DFT results

With GGA-PBE, we obtain for the (100) surface plane of matlockite-type BaFCl (film thickness 4.3 Å) (remark: doubtful: it includes the strain energy of another functional's geometry) a surface energy of 0.35 J m-2.
With r2SCAN+rVV10, we obtain for a two-dimensional crystal of CdI2-type FeI2 (layer count 4) a workfunction of 5.00 eV.
With GGA-PBEsol, we obtain for a neutral aluminum monovacancy (VAl) in Al1 Ga2 N3 (No. 119) (30-atom host supercell) a mean outward relaxation of the nearest neighbours around the defect of 0.231 angstrom and a maximum atomic displacement in the host lattice of 0.232 angstrom.
With mBJ, we obtain for an antimony atom occupying a tellurium lattice site (SbTe) (next to 3 Cd and 1 Mg) in Cd1 Mg1 Te2 (No. 156) (+1.6% (0001) epitaxial strain, dopant fraction 1/18) a total magnetic moment per cell of 1 μB and a largest on-site spin moment of 0.210 μB.
With GGA-PBEsol, we obtain for Hf1 Si8 Ti7 (No. 6) a heat of formation of -0.85 eV per atom.
Calculations on Ge1 Mg1 O6 Sn4 (No. 25) with r2SCAN+rVV10 yield a calculated maximum gap around the Fermi energy of 0.286 eV and a calculated energy of the lowest unoccupied state relative to the highest occupied state of 0.286 eV.
Calculations on I substituting for Te in W3MoSe6Te2 (Pmm2) (1 in 4) with PBE+D3(BJ) yield a lattice parameter a of 3.328 angstrom, a lattice parameter b of 13.11 angstrom, a c of 5.755 angstrom and a lattice volume change on a per-atom basis of -0.426 %.
Calculations on Be1 S1 Te1 Zn1 (No. 160) with HSE06@PBE yield a calculated smallest direct gap of 1.696 eV.
Calculations on a (11-20) thin film of Al1 Sc2 (approximately 7 Å thick) with GGA-PBE yield an electronic DOS in a window of about ±0.2 eV centered on the Fermi energy of 1.333 states/eV per atom.
With DFT-LDA, we obtain for the (10-10) surface plane of 6H-ZnS (film thickness 11.1 Å) an electron affinity χ of 4.62 eV. Measurements on ZnS (zincblende, F-43m) find an electron affinity of 3.9 eV.
With rev-vdW-DF2, we obtain for a nitrogen atom occupying a sulfur lattice site (NS) (next to 1 Mo and 2 Ta) in Mo2 Re1 S8 Ta1 (No. 25) (substitution level 1/16) an electronic DOS in a window of about ±0.4 eV centered on the Fermi energy of 0.421 states/eV per atom.
With PBE+D3(BJ), we obtain for Nb substituting for W (site 1 of 4) in W4S7Se (P3m1) (1 in 16) a substitutional energy of -0.73 eV.